According to scalar-relativistic Hartree-Fock, a pair of neutral K and Ga atoms in vacuum (lowest state found, head-on (180° c.m. scattering), c.m. energies) (remark: not checked against measurements) has an internuclear separation at closest approach for E = 1000 eV of 0.519 angstrom and an internuclear separation at closest approach for E = 3000 eV of 0.3471 angstrom.
At the rev-vdW-DF2//r2SCAN+rVV10 level, the reaction O-H* + HfCl4 → O-HfCl3* + HCl at a full inhibitor layer of ethanol (bound by EtOH + OH* → C2H5O* + H2O; 5.6 per nm²), less one molecule per cell, on Cu2O(100) with 5.6 bridging OH per nm² (a model of copper's native oxide) (1.43 nm² cell) (remark: not checked against measurements) shows a transition-state energy relative to the separated reactants of 0.16 eV, an activation barrier relative to the adsorbed state of 0.81 eV, an E<sub>TS</sub>(inhibited) − E<sub>TS</sub>(uninhibited), each at its best site of 0.68 eV, a ΔE, separated reactants → adsorbed products of -0.22 eV and an overall reaction energy, separated reactants to separated products of -0.03 eV.
At the r2SCAN-D4//ωB97X-D3(BJ) level, the gas-phase dissociative electron attachment e⁻ + AlMe(vinyl) → Al(vinyl) + CH3⁻ (remark: not checked against measurements) shows a thermodynamic energy threshold E<sub>thr</sub> at 0 K of 2.12 eV.
At the r2SCAN+rVV10 level, the exposed (011) plane of monoclinic HfO<sub>2</sub> (P21/c) (bare, lowest termination found) (remark: not checked against measurements) shows a surface energy of 1.98 J/m².
At the HSE06 hybrid DFT level, an interstitial O2 molecule in amorphous In-Ga oxide (In:Ga = 1:2) (at a site beside a void where it rests at charge 0 as a triplet O2 molecule, with O bonded to no metal, and O bonded to no metal, Fermi level at the conduction band minimum, against O2 gas) (remark: a learned potential made the glass; not checked against measurements, and a related check on crystals missed; without dispersion; one site in one model; includes a lasting rearrangement of the glass) shows an E<sub>f</sub> (q = -2) of -0.58 eV.
At the scalar-relativistic ωB97M-V level, a pair of neutral Zn and Tc atoms in vacuum (lowest state found, E(AB) − E(A) − E(B)) (remark: not checked against measurements) shows an interatomic potential at 0.3 Å of 8201.5 eV, an interatomic potential at 0.35 Å of 5518.5 eV, an interatomic potential at 0.4 Å of 3817.9 eV, an interatomic potential at 0.45 Å of 2731.5 eV, an interatomic potential at 0.5 Å of 2012.2 eV and an interatomic potential at 0.6 Å of 1062.9 eV.
At the DFT (PBEsol) level, rutile-structured TiO<sub>2</sub> with Ti-site co-substitution of 1 Nd and 1 Ta per 8-f.u. supercell (lowest-energy config. found, stress = 0, SG P1, ideal rutile axes, a ≤ b) (remark: the same calculation in r2SCAN+rVV10 missed its lab check; functionals give different forms of the rutile cell; the cell is polar, so this may be a frozen ferroelectric's response; undoped rutile TiO2 comes out much too soft) shows a soft phonon frequency for polarization along a of 227 1/cm, an ω<sub>soft</sub> (E ∥ b) of 210 1/cm, a frequency of the soft mode polarized along c of 101 1/cm, a ratio of the soft-mode dielectric strength to the ionic permittivity along a of 0.17, a b-axis soft-mode contribution normalized to the b-axis ionic dielectric constant of 0.14 and a ratio of the soft-mode dielectric strength to the ionic permittivity along c of 0.33.
According to r2SCAN+rVV10//rev-vdW-DF2, cubic PdAl(210) surface in No. 198 (outer planes as cut: AlPd/AlPd/Pd/Al at depths of 0.0/1.5/1.7/1.8 Å) (remark: not checked against measurements) has a γ<sub>surf</sub> of 2.3 J/m².
At the LC-ωPBE-D3(BJ)/SMD//B3LYP-D4 with no outer waters level, the aqueous equilibrium [Ni(H2O)6]²⁺ + C3H3N2⁻ ⇌ [Ni(C3H4N2)(OH)(H2O)4]⁺ + H2O (ligand, in any protonation state: imidazole) (remark: the same calculation in ωB97M-V/SMD missed its lab check; the method's mean absolute error on like measurements is 8.8 log units) shows a decadic logarithm of the complexation constant at 25 °C of 12.7.
According to harmonic transition-state theory on rev-vdW-DF2, RuF₅(a) + AlH₂(a) → RuF₄(a) + AlH₂F(a) on a Ru(0001) surface (remark: this method missed its lab check on barriers; further bonds break past the saddle) has a log10 k<sub>fwd</sub> (s⁻¹ per site, unit coverages) at 200 °C of 11.9, a log10 k<sub>fwd</sub> (s⁻¹ per site, unit coverages) at 300 °C of 11.9, a log10 k<sub>fwd</sub> (s⁻¹ per site, unit coverages) at 400 °C of 11.9 and a log10 of the backward rate constant in site⁻¹ s⁻¹ at 300 °C and unit coverages of -7.8.
At the PBE0-D3(BJ)//ωB97X-D3(BJ) level, the gas-phase electron-impact dissociative ionization ReH<sub>4</sub> + e⁻ → H⁺ + ReH<sub>3</sub> + 2e⁻ (remark: not checked against measurements; a ground state's spin is unsure) shows a thermodynamic energy threshold E<sub>thr</sub> at 0 K of 16.32 eV.
At the scalar-relativistic r2SCAN level, a pair of neutral B and Pd atoms in vacuum (energetically most favorable electronic state identified) shows a highest occupied molecular orbital energy at a separation of 0.4 Å of -3.61 eV, a highest occupied molecular orbital energy at a separation of 0.45 Å of -3.70 eV, a highest occupied molecular orbital energy at a separation of 0.5 Å of -3.77 eV, a highest occupied molecular orbital energy at a separation of 0.6 Å of -3.85 eV, a highest occupied molecular orbital energy at a separation of 0.7 Å of -3.54 eV and a highest occupied molecular orbital energy at a separation of 0.8 Å of -3.84 eV.
According to HSE06-D3(BJ)//r2SCAN+rVV10, the reaction SiH3CH3(g) → SiH2CH3* + H* (dissociative adsorption) at the two atoms of one dimer (bare Si and bare Si) on clean Si(001)-2×1, with one Sn atom in the nearest like top site that isn't bonded to the site (2.36 nm² cell) (remark: not checked against measurements) has an energy of adsorption before reaction, with negative values for bound states of -0.75 eV and an E<sub>rxn</sub> (product vs. separated reactants) of -2.37 eV.
According to r2SCAN on r2SCAN+rVV10 geometries, a free-standing (100)-oriented anatase TiO<sub>2</sub> film (I41/amd, 6 cation layers thick) (before adsorption) (remark: not checked against measurements; these methods wrongly put other TiO2 phases below rutile) has a total energy minus that of the bulk rutile (P42/mnm) phase of 242.8 meV per cation and an energy of the bulk counterpart above bulk rutile (P42/mnm) of -42.5 meV per cation.
According to r2SCAN + a Boltzmann size-effect model, Mg in Im-3m (averaged over orientations, single crystal with fully diffuse surfaces) (remark: the phonons aren't converged; the lattice has imaginary phonons at 295 K in one or more functionals) has a ρ<sub>film</sub> (5 nm, 295 K) of 14.5 μΩ·cm, a ρ<sub>film</sub> (10 nm, 295 K) of 10.5 μΩ·cm, a ρ<sub>film</sub> (20 nm, 295 K) of 8.30 μΩ·cm and a ρ<sub>film</sub> (50 nm, 295 K) of 6.92 μΩ·cm.
At the PBE0-D3(BJ)//ωB97X-D3(BJ) level, the dissociation of an isolated WHCl<sub>2</sub> molecule into WHCl and Cl⁻ upon capture of a free electron (remark: not checked against measurements) shows a thermodynamic energy threshold E<sub>thr</sub> at 0 K of 0.96 eV.
According to r2SCAN ΔSCF on r2SCAN+rVV10 geometries, a surface Si atom (bonded to 3 O, and to F of the adsorbate; 1.5 Å below the adsorbate-free surface's top heavy atom) beside reacted HfF4 (split into F2Hf (on O) and 2 × F (on Si)) on amorphous SiO<sub>2</sub> after drying, with 1.4 free OH/nm² and exposed, strained Si centers (at a coverage of 0.69/nm²) (remark: its lab check passed, but had no case like this; one small patch, and a learned potential made the glass; the surface is metastable, as it has a lower form; other products may be lower) has a Si 2p3/2 core-electron binding energy (CEBE) from the adsorbate-free substrate's vacuum level on a scale anchored to one measured line of 109.45 eV, a Si 2p3/2 binding energy shift relative to the substrate peak of 0.64 eV, an initial-state contribution to the Si 2p3/2 core-level shift relative to the substrate peak of 0.39 eV and a final-state term of ΔE<sub>B</sub>(Si 2p3/2) relative to the substrate peak of 0.25 eV.
At the r2SCAN meta-GGA level, an unsupported (100) film with a thickness of 0.66 nm, made of cubic CoSi in No. 198 (12 atomic planes, top and bottom Co/Si-terminated and truncated 0.87 Å above the next Co/Si plane, ordered F adatoms on the top face at a coverage of 5.2 nm⁻², 300 K, in-plane transport along the better-conducting <100> axis, site-projected within atomic spheres) (remark: magnetic here, unlike the bulk, perhaps spuriously; functionals differ widely on its moments) shows a ballistic conductance fraction on the F adatoms of 0.3 %, a relative contribution of atomic layer 1 from the top (cobalt) to the ballistic conductance of 20.8 %, a relative contribution of atomic layer 2 from the top (silicon) to the ballistic conductance of 0.7 %, a relative contribution of atomic layer 3 from the top (silicon) to the ballistic conductance of 2.1 %, a relative contribution of atomic layer 4 from the top (cobalt) to the ballistic conductance of 13.5 % and a relative contribution of atomic layer 5 from the top (cobalt) to the ballistic conductance of 11.2 %.
At the rev-vdW-DF2 level, the reaction cyclo[CCCHCHCHCH]* → cyclo[CCCCHCHCH]* + H* on Al-terminated Al3Ti(110) (remark: this method missed its lab check) shows an E<sub>a</sub> from the adsorbed reactant of 1.58 eV.
According to r2SCAN+rVV10//rev-vdW-DF2, F loss from adsorbed Mo(NH<sub>2</sub>)F<sub>3</sub> to give Mo(NH<sub>2</sub>)F<sub>2</sub>* and F* on β-Mo<sub>2</sub>N(001) with Mo/N termination (remark: this method puts whole depositions too far uphill; may include the slab's own magnetism) has a reaction energy at infinite separation of the adsorbed species of 0.65 eV.
At the scalar-relativistic r2SCAN level, a pair of neutral Ga and Cd atoms in vacuum (lowest state found, head-on (180° c.m. scattering), c.m. energies) (remark: not checked against measurements) shows an internuclear separation at closest approach for E = 1 eV of 2.095 angstrom, an internuclear separation at closest approach for E = 3 eV of 1.903 angstrom, an internuclear separation at closest approach for E = 10 eV of 1.640 angstrom, an internuclear separation at closest approach for E = 30 eV of 1.383 angstrom, an internuclear separation at closest approach for E = 100 eV of 1.114 angstrom and an internuclear separation at closest approach for E = 300 eV of 0.876 angstrom.
At the PBE0-D3(BJ) level, the gas-phase reaction ReI2 → ReI + I (remark: a ground state's spin is unsure) shows a bond dissociation enthalpy at 298 K of 329.1 kJ/mol and an entropy of reaction at 298 K and 1 bar of 132 J/(mol K).
According to optB88-vdW//rev-vdW-DF2, layer of I adatoms on the (111) surface of Ni (lateral cell area: 0.85 nm²) (remark: not checked against measurements) has an integral formation energy per adsorbate at 8.3 nm⁻², referred to gaseous I2 of -1.46 eV.
At the r2SCAN+rVV10 level, wurtzite-structure Ga<sub>0.75</sub>Sc<sub>0.25</sub>N with 2.08% of its cation sites occupied by La (zero external stress, single Ga<sub>35</sub>Sc<sub>12</sub>LaN<sub>48</sub> SQS cell, lowest-lying free (unconstrained) switching path found, 48-f.u. cell) (remark: not checked against measurements) shows an activation barrier for ferroelectric switching of 96.2 meV per formula unit.